Computed values

Calculations on Cs2ThBr6 (Fm-3m) with GGA-PBEsol yield a Poisson's ratio from the Hill-averaged bulk and shear moduli of 0.286, a longitudinal wave velocity of the polycrystalline aggregate of 1.905 km s⁻¹, an aggregate shear-wave velocity V_S of 1.043 km s⁻¹ and an elastic Debye temperature θ_D of 102.7 K.
Calculations on Hf4MnRu7Ta4 (#215) with GGA-PBEsol yield a Poisson's ratio from the Hill-averaged bulk and shear moduli of 0.346, a longitudinal wave velocity of the polycrystalline aggregate of 4.922 km s⁻¹, an aggregate shear-wave velocity V_S of 2.391 km s⁻¹ and an elastic Debye temperature θ_D of 319.0 K.
With r2SCAN meta-GGA, we obtain for BaFeMnP2 (I-4m2) (remark: doubtful) a Poisson's ratio from the Hill-averaged bulk and shear moduli of 0.234, a longitudinal wave velocity of the polycrystalline aggregate of 4.618 km s⁻¹, an aggregate shear-wave velocity V_S of 2.721 km s⁻¹ and an elastic Debye temperature θ_D of 328.9 K.
Calculations on half-Heusler HfNiSn (#216) with r2SCAN meta-GGA yield a Poisson's ratio from the Hill-averaged bulk and shear moduli of 0.242, a longitudinal wave velocity of the polycrystalline aggregate of 4.906 km s⁻¹, an aggregate shear-wave velocity V_S of 2.861 km s⁻¹ and an elastic Debye temperature θ_D of 356.3 K. Measurements on HfNiSn (F-43m) find a Poisson's ratio of 0.223 (half-Heusler, polycrystal, RUS).
With GGA-PBEsol, we obtain for AlCo4Nb (#216) a Poisson's ratio from the Hill-averaged bulk and shear moduli of 0.316, a longitudinal wave velocity of the polycrystalline aggregate of 6.712 km s⁻¹, an aggregate shear-wave velocity V_S of 3.482 km s⁻¹ and an elastic Debye temperature θ_D of 510.1 K.
Calculations on HfO2 (#225) (constrained to the NpO2 lattice) with r2SCAN meta-GGA yield a Poisson's ratio from the Hill-averaged bulk and shear moduli of 0.282. In experiments on unstrained HfO2 (phase not stated), the Poisson's ratio is 0.25 (bulk value).
Calculations on AlBaO3 (#221) (constrained to the BaInO3 lattice) with GGA-PBEsol yield a Poisson's ratio from the Hill-averaged bulk and shear moduli of 0.243, a longitudinal wave velocity of the polycrystalline aggregate of 4.391 km s⁻¹, an aggregate shear-wave velocity V_S of 2.558 km s⁻¹ and an elastic Debye temperature θ_D of 344.3 K.
Calculations on AgCoCuPt (#25) (constrained to the CoNiAgCu lattice) with r2SCAN meta-GGA yield a Poisson's ratio from the Hill-averaged bulk and shear moduli of 0.382, a longitudinal wave velocity of the polycrystalline aggregate of 5.191 km s⁻¹, an aggregate shear-wave velocity V_S of 2.265 km s⁻¹ and an elastic Debye temperature θ_D of 326.6 K.